[r²SCAN] LaIr5Al2 in I4/mmm, on the lattice of LaPt5Al2 (remark: without LO-TO splitting): highest optical phonon frequency at Γ = 337 1/cm
[GGA-PBEsol] Ti5Mo in P4/mmm: c-axis resistivity–mean free path product = 13.90 10⁻¹⁶ Ω m²